formula	functional	lowest zone-centre optic mode frequency (negative when imaginary) [1/cm]
α-WC	DFT-r2SCAN	565.0